Simulation summary

* wurtzite AlN [P63mc], P on Al's site, charge -1, spin 1/2, about Cs symmetry, nucleus: Al with 4 N at 1.82 to 1.91 Å, 3.5 Å from the atom with the most spin, mean of 2 alike: HSE06 hybrid DFT (remark: this charge is never the stable one; the isotropic part lacks core polarization) smallest-magnitude principal component of A(²⁷Al) -6.30 MHz, intermediate-magnitude principal component of A(²⁷Al) -6.97 MHz, ²⁷Al principal hyperfine constant A_ii (largest in magnitude) -7.90 MHz
* (101) surface of α-cristobalite SiO2 with 4.9 Q³ silanols/nm², band of the antisymmetric C-H stretch of CH3 bonded to O (6 modes per cell) at the reacting site after the step O-H* + Hf(OMe)4 → O-Hf(OMe)3* + MeOH, 1.6 nm² cell: r2SCAN+rVV10 (remark: such values missed their lab check in r2SCAN+rVV10; the product may have lower forms) intensity-weighted ⟨ν̃_harm⟩ 3058 cm⁻¹, fundamental frequency in the Morse oscillator model 2925 cm⁻¹, harmonic wavenumber after deuteration (H → D) 2269 cm⁻¹
* surface reaction AlH2Cl_ads → AlH2_ads + Cl_ads on RhAl(110), Al/Rh termination: harmonic transition-state theory on rev-vdW-DF2 (remark: this method missed its lab check on barriers) log10 of the forward rate constant in s⁻¹ at 200 °C 5.3, log10 of the forward rate constant in s⁻¹ at 300 °C 6.5, log10 of the forward rate constant in s⁻¹ at 400 °C 7.3, log10(k_rev/s⁻¹) at 300 °C, per site at unit coverages 12.1, log10 of the reactive sticking coefficient at 300 °C 0.0
* MoN(CO)2(ads) on Mo(110): r2SCAN+rVV10//rev-vdW-DF2 (remark: the same calculation in rev-vdW-DF2 missed its lab check) E_form (ref. Mo(s), CH4(g), H2O(g), NH3(g), H2(g)) 1.16 eV